Calculated properties

| compound | symmetry | method | V/N [Å^3/atom] |
|---|---|---|---|
| trigonal Bi2Th3O6Se3 | #164 | r²SCAN | 20.2 |